First-principles data

| compound | case | functional | remark | mean adsorption energy per H atom (H taken from gaseous ½ H2, negative if exothermic) [eV] |
|---|---|---|---|---|
| layer of atomic H on the (111) facet of Pd | 10.1 H atoms/nm² | rev-vdW-DF2 | this method missed its lab check on pure metals | -0.54 |